Calculated properties

A neutral Pt interstitial in PtTe2 in P-3m1 (27-atom cell, Pt-rich) was studied in MACE-MPA-0 (machine-learned potential), where its defect formation energy equals 0.78 eV.
Within DFT (PBE), a neutral V(Ga) center in rhombohedral GaInO3 in R32 (40-atom cell, from the pure elements) (remark: doubtful: it includes the strain energy of another functional's geometry) is found to have a defect formation energy of 9.07 eV.
A neutral Si vacancy (site 3 of 9) in Si9C in R3m (40-atom cell, C-rich) was studied in DFT (PBEsol), where its defect formation energy equals 3.02 eV.
A neutral Nb interstitial in NbSeTe in P3m1 (36-atom cell, from the pure elements) was studied in PBE+D3(BJ), where its defect formation energy equals -1.10 eV.
A neutral Se(Mo) center in trigonal WMoSe4 in P-3m1 (36-atom cell, from the pure elements) was studied in DFT-LDA (remark: doubtful: it includes the strain energy of another functional's geometry), where its defect formation energy equals 4.82 eV.
A neutral V(N) center (site 1 of 2) in phenacite-type trigermanium tetranitride (28-atom cell, Ge-rich) was studied in MACE-MPA-0 (machine-learned potential), where its defect formation energy equals 1.74 eV.
Within DFT (PBE), a neutral As(i) center in trigonal Ga3In3PAs5 in P3m1 (36-atom cell, from the pure elements) (remark: doubtful) is found to have a defect formation energy of 2.52 eV.
A neutral V(Zn) center in rhombohedral zinc tin diarsenide (ZnSnAs2) in R3m (28-atom cell, from the pure elements) was studied in DFT (PBEsol), where its defect formation energy equals 2.01 eV.
A neutral H interstitial in WO3 in P4/nmm (32-atom cell, W-rich) was studied in DFT (PBE), where its defect formation energy equals 2.46 eV.
Within DFT (PBEsol), a neutral V(N) center (next to 2 Ge and 2 Si) in rhombohedral SnGe3Si2N8 in R3m (28-atom cell, from the pure elements) is found to have a defect formation energy of 3.48 eV.
Within r²SCAN+rVV10, a neutral V(Pt) center in tetragonal Ni4PtCo2Fe in P-4m2 (32-atom cell, from the pure elements) (remark: doubtful: it includes the strain energy of another functional's geometry) is found to have a defect formation energy of 2.22 eV.
A neutral Sb(As) center in trigonal In2AsSb in P3m1 (36-atom cell, from the pure elements) was studied in DFT-LDA (remark: doubtful: it includes the strain energy of another functional's geometry), where its defect formation energy equals 0.00 eV.
Within DFT (PBEsol), a neutral As(Al) center (site 3 of 3) in monoclinic Al3Ga2P4As in Cm (30-atom cell, from the pure elements) is found to have a defect formation energy of 2.62 eV.
A neutral V(Ge) center (site 3 of 3) in triclinic Ge3Si7 in P1 (30-atom cell, Ge-rich) was studied in DFT (PBE) (remark: doubtful), where its defect formation energy equals 3.42 eV.
A neutral C(i) center in hexagonal YC6 in P63/mmc (42-atom cell, C-rich) was studied in r2SCAN meta-GGA (remark: doubtful: it includes the strain energy of another functional's geometry), where its defect formation energy equals 2.42 eV.
A neutral Li(Mg) center in half-Heusler BiMgLi in F-43m (24-atom cell, from the pure elements) was studied in AM05, where its defect formation energy equals 0.17 eV.